DFT results

With MACE-MPA-0 (machine-learned potential), we obtain for Y7ScO4 (space group No. 5) a VRH shear modulus G of 43.20 GPa, a polycrystalline Young's modulus (Hill) of 110.7 GPa, a highest Γ-point phonon frequency of the simulation cell of 348.6 cm^-1, a formation energy referenced to the I41/amd phases of Sc2O and Y2O of 12.60 meV atom⁻¹, a VRH Poisson's ratio of 0.281 and a longitudinal sound speed in the polycrystalline material of 5.237 km s⁻¹.
With evGW@r²SCAN, we obtain for PbMg4Te2Se3 (space group No. 8) a computed min. direct gap of 3.319 eV.
Calculations on Mg4HgZnTe6 (space group No. 156) with hybrid DFT (HSE06) yield a computed energy gap of 1.51 eV.
Calculations on Mg4Hg2TeS5 (space group P1) with hybrid DFT (HSE06) yield a formation energy of -1.04 eV per atom.